With AMSET without the carriers' screening of phonons (r2SCAN's bands fitted to HSE06's, with spin-orbit coupling), we obtain for alpha-Bi<sub>2</sub>Te<sub>3</sub> (temperature: 300, bands: hse06, carriers: electrons, doping: 19) a fraction of electron scattering due to polar phonons in the pure crystal at 300 K of 92 %, an intrinsic electron–polar-phonon scattering rate at 300 K of 33.6 per ps and an n-type Seebeck coefficient S (10¹⁹ cm⁻³, 300 K, AMSET) of -177 uV/K.